Calculated properties

amorphous Ta2O5 with 4.7 OH per nm², surface O atom (bonded to Ta, and to Zr of the adsorbate; 0.4 Å below the adsorbate-free surface's top heavy atom) beside the adsorbed product of the step O-H* + ZrCp(NMe2)3 → O-Zr(C5H5)(NMe2)2* + HNMe2, coverage 0.79 per nm² by PBEsol ΔSCF on r²SCAN+rVV10 geometries (remark: its lab check passed, but had no case like this; one small patch, and a learned potential made the glass; the surface is metastable, as it has a lower form; the product may have lower forms) → core-level O 1s binding energy (from the vacuum level of the adsorbate-free surface, calibrated to one measured line) 535.57 eV, core-level O 1s binding-energy shift (relative to the substrate's own line) 0.23 eV
bare InP(110), O atom (in CH3O; bonded to C, and to In of the surface) of the adsorbed product of the step MeOH → OMe* + H* (MeOH dissociates at a bond to H), coverage 0.68 per nm² by r²SCAN ΔSCF on r²SCAN+rVV10 geometries (remark: its lab check passed, but had no case like this; the product may have lower forms) → core-level O 1s binding energy (from the vacuum level of the adsorbate-free surface, calibrated to one measured line) 534.54 eV
a-SiO2 capped with 2.1 trimethylsiloxy and 2.1 OH groups per nm², O atom (in C11H20O2; bonded to H and C; donating an H bond to O) of reacted 2,2,6,6-tetramethyl-3,5-heptanedione (enol) (turned into C12H23O2 (with CH3 from the slab, on Si)), surface coverage 0.69 nm⁻² by r²SCAN ΔSCF on r²SCAN+rVV10 geometries (remark: its lab check passed, but had no case like this; one small patch, and a learned potential made the glass; the surface is metastable, as it has a lower form; other products may be lower) → core-level O 1s binding energy (from the vacuum level of the adsorbate-free surface, calibrated to one measured line) 537.41 eV, core-level O 1s binding-energy shift (relative to the substrate's own line) -0.18 eV, initial-state part of the O 1s shift (relative to the substrate's own line) -0.34 eV, final-state (screening) part of the O 1s shift (relative to the substrate's own line) 0.16 eV
TiSi2(001) (Strukturbericht C54, clean surface), O atom (bonded to S, and to Si and Ti of the surface) of intact adsorbed SO2, surface coverage 0.64 nm⁻² by r²SCAN ΔSCF on r²SCAN+rVV10 geometries (remark: its lab check passed, but had no case like this; the thin slab distorts; the surface is metastable, as it has a lower form; at best metastable, as a reacted form is lower) → core-level O 1s binding energy (from the Fermi level, calibrated to one measured line) 532.04 eV